Computed values

Compound, Space group, Theory, net spin moment [μB per atom]
monoclinic MnBiSr3O6, P2_1/c, r²SCAN+U, 0.00
Rb2Hg2IrO6, P-1, r²SCAN, 0.00
rhombohedral Mg9Sc2La, R-3m, r²SCAN, 0.00
hexagonal Ca7Sr2, P-62m, r²SCAN, 0.09
trigonal NpTl2Cs3Cl9, P-3m1, r²SCAN+U, 0.00
rhombohedral ThHBr2, R3m, r²SCAN+rVV10, 0.00
Tl2NpBr2Cl4, C2/m, r²SCAN+U, 0.33
orthorhombic In5AuSc6, Cmmm, r²SCAN, 0.00
orthorhombic Cu4O9P2, Pnma, r²SCAN, 0.00
tetragonal Sc8Sb, I4/mmm, r²SCAN, 0.00
AgBiVO5, P-1, r²SCAN, 0.00
TlPdH2F8, P-1, r²SCAN+rVV10, 0.00